r2SCAN0 predicts that orthorhombic BaSi2O5 has a calculated least direct gap of 7.89 eV. In the lab, NdB6 (Pm-3m) shows a C44 of 59 GPa (single crystal, 200 K, ultrasonic). vdW-DF2 predicts that NdB6 (space group Pm-3m) has an elastic constant C33 of 432 GPa, an elastic constant C44 of 69.1 GPa and an elastic constant C66 of 69.1 GPa.